Calculated properties

BaPdO3 (barium palladium oxide) [P63mc, hexagonal], (10-10) slab, d_slab = 4.9 Å
functional: r2SCAN+D3(BJ)
ionization potential: 3.64 eV

(100)-oriented ordered In0.4Ga0.2Al0.4Sb surface [I-4m2, tetragonal], d_slab = 4.5 Å
functional: r2SCAN
calculated smallest direct gap: 1.096 eV

TiNbMnRu intermetallic [P4mm, tetragonal]
functional: PET-OMat-S (machine-learned potential)
single-crystal elastic constant C44: 68.53 GPa
VRH Poisson's ratio: 0.306
longitudinal wave velocity of the polycrystalline aggregate: 6.191 km/s
transverse elastic wave velocity in the polycrystal: 3.274 km/s
elastic-constant Debye temperature TD: 445.8 K

Ca5Pt2 intermetallic [C2/c, monoclinic]
functional: SevenNet-l3i5 (machine-learned potential)
average volume per atom: 29.4 Å^3/atom

SnGe5 (tin germanide) [Cmc21, orthorhombic], (110) slab, 12.3 Å slab, dangling bonds saturated with H
functional: HISS
ionization potential: 4.86 eV

Cd2Zn4STe5 [Cm, monoclinic]
functional: HSE06
formation energy: -0.62 eV atom⁻¹

monoclinic Sr2SiO4, Rb_Sr (8-fold site), 1 out of 8
functional: BLYP
M_tot per cell: 0.999 μ_B
maximum local spin moment: 0.175 μ_B

UNi2P2 (uranium nickel phosphide) [I4/mmm, tetragonal], Zn_Ni, 1 out of 10
functional: PBEsol
density of electronic states g(E) within roughly 0.4 eV on either side of the Fermi level: 1.287 states/eV per atom
spin polarization near EF: 36.52 %
M_tot per cell: 7.124 μ_B
maximum local spin moment: 1.256 μ_B